First-principles data

SCAN run on Pd₂W₃ [I4/mmm, #139] finished: theoretical VBM–CBM gap = 0.00 eV
Stillinger-Weber (force field) run on ordered Cd₀.₅Zn₀.₅Te [P3m1, #156] finished: atomic volume = 31.0 A^3/atom
SOGGA run on ReFe6Ge6 [P6/mmm] finished: magnetic moment = 0.91 μ_B/atom
DFT (r2SCAN) run on AlMn₄W [F4̄3m, #216] (remark: doubtful) finished: Hill-averaged shear modulus GH = 66.93 GPa, modulus of elasticity (Hill average) = 182.6 GPa, elastic stiffness c11 = 366.8 GPa, elastic stiffness c12 = 152.4 GPa, elastic stiffness c44 = 48.37 GPa, largest on-site spin moment = 1.526 μ_B
hybrid DFT (HSE06) run on Ba3Ni [Cmmm] (remark: without LO-TO splitting) finished: highest optical phonon frequency at Γ = 114 cm⁻¹
r2SCAN+rVV10 run on SbBS [R3̄m, #166], on the lattice of SbBSe finished: B0 = 28 GPa
RPA@r2SCAN run on ZrTaHf [Imma, #74] (remark: doubtful: it includes the strain energy of another functional's geometry) finished: ΔEf = 0.33 eV per atom
HSE12s run on spinel titanium disulfide, +2.25% shear strain between [001] and [110] finished: theoretical VBM–CBM gap = 0.24 eV; vs experiment: unstrained TiS2 (C6 (CdI2 type), P-3m1): optical gap 0.7 eV (298 K, near-stoichiometric, slightly Ti-rich)